Calculated properties

crystal	symmetry	system	functional	calculated band gap [eV]
Ni2CuSb	-	(110) film, about 10 Å thick	HSE06 hybrid DFT	0.0
intermetallic Mg6Ir2Rh	-	film with its surfaces parallel to the (0001) planes, around 8 Å in thickness, indices relative to the ordered structure's axes, outermost Mg exchanged for In	DFT (PBEsol)	0.0
tetragonal strontium platinum silicide (Sr2Pt4Si3)	I-4m2	-	HSEsol	0.0
rhombohedral gold indium antimonide (AuIn4Sb)	R-3m	(11-20) surface, 4.6 Å thick film	HSE12s	0.0
Cu2AlBSe4	I-4	(100) surface, 13.4 Å film	HISS+SOC	1.6
hexagonal Nb4AlC2P	P-6m2	-	HSE06 hybrid DFT	0.0
monoclinic intermetallic Pt6Ni2Al(100)	C2/m	8.1 Å thick film	r2SCAN meta-GGA	0.0
monoclinic Cd3ZnS3Te(010)	Cm	10.3 Å thick film	EV93	2.0
orthorhombic indium palladium bismuth antimonide (InPd4BiSb2)	Imm2	-	DFT-LDA	0.0
cubic intermetallic Pd3Cu(311)	Pm-3m	11.5 Å thick film	HSE06 hybrid DFT	0.0
monoclinic lithium nickel oxide (Li2NiO3)	C2/m	(010) surface, 12.6 Å thick film	EV93	0.0
monoclinic intermetallic In2Cu2Sn(001)	C2/c	8.6 Å thick film	HSEsol	0.0
triclinic Co2Se2BrCl	P-1	-	HSE06 hybrid DFT	2.0
Ag2Al	P21/m	-	HISS	0.0
tetragonal FeSb2O6	P42/mnm	-	HSE06 hybrid DFT	0.0
trigonal Ga3AlPSb3	P3m1	-	HSE06 hybrid DFT	0.5